Simulation summary

intermetallic Sr2Ni2Pd4Sn (#5) / optB86b-vdW (remark: doubtful: it includes the strain energy of another functional's geometry) / mixing energy relative to Sr2Pd6Sn and Sr2Ni6Sn in the C2/m structure 20.31 meV per atom